First-principles data

crystal & space group & theory & remark & ΔEf [eV atom⁻¹] \\
\hline
HfTaW2Mo4 & P4/mmm, no. 123 & DFT-PBEsol & - & -0.1 \\
SrCa3S4 & Cmmm, no. 65 & DFT-r2SCAN & - & -2.5 \\
Be4CdTe5 & I-4m2, no. 119 & DFT-PBEsol & - & -0.3 \\
Sc2TeSe & P-6m2 & r2SCAN-L & - & -1.5 \\
Sn4S5Se3 & Pm, no. 6 & vdW-DF-C09 & doubtful: it includes the strain energy of another functional's geometry & -0.5 \\
W2RuAg & Cmmm, no. 65 & PET-OMAD-S (machine-learned potential) & - & 0.4 \\
Mg6NiPtPd4 & I4/mmm, no. 139 & BEEF-vdW & - & -0.7 \\
Sr2AuAs & R-3m & DFT-PBEsol & - & -0.8 \\